orthorhombic Hf3Mn2Ga6 [Pmmn, no. 59] by DFT (r2SCAN) => plasma frequency 1.32 eV, rms Fermi velocity 1.49 ×10⁵ m/s, resistivity times mean free path 46.9 ×10⁻¹⁶ Ω m², lowest plasma frequency 1.23 eV, highest plasma frequency 1.45 eV, resistivity times mean free path along best axis 41.6 ×10⁻¹⁶ Ω m²